First-principles data

amorphous InGaZnO<sub>4</sub> quenched at 270 K/ps, Zn atom (bonded to 5 O; 2.72 Å from the defect) at interstitial H (charge -1; as a hydroxyl; nearest metals Zn at 2.5 Å, In at 2.5 Å, In at 2.7 Å, Zn at 2.7 Å and Zn at 2.8 Å)
functional: r2SCAN
remark: not checked against measurements; a learned potential made the glass; the structure isn't a minimum in HSE06; it may ionize in a larger cell; metals trap two of the electrons, and in HSE06 such forms are almost never as stable as charge +1; includes a lasting rearrangement of the glass; without the cell's charged background, about 0.2 eV higher per unit of positive charge; with the core hole its sign may differ
initial-state Zn 1s binding-energy shift (relative to its element's mean in the defect-free film): -0.09 eV
initial-state Zn 1s binding-energy shift (relative to the same atom without the defect): 0.28 eV